HSE run on cesium copper sulfide (CsCu3S2) (space group C2/m) finished: Cs-site bond length averaged over the 20 nearest neighbours = 3.835 angstrom